Calculations on Hf5FeAg4 [P4/mmm] with MACE-MPA-0 (machine-learned potential) yield a G_VRH of 36.83 GPa, a Hill-averaged Young's modulus of 99.70 GPa, a C11 of 165.3 GPa, a C12 of 71.17 GPa, a C13 of 100.2 GPa and a C33 of 148.1 GPa.

With DFT (r2SCAN), we obtain for H1 Na1 S1 [P2₁/m, monoclinic] a G_VRH of 11.03 GPa, a Hill-averaged Young's modulus of 28.52 GPa, a polycrystalline Poisson's ratio ν (Hill average) of 0.293, a polycrystalline P-wave velocity of 4.539 km s⁻¹ and a shear sound speed (polycrystalline) of 2.456 km s⁻¹.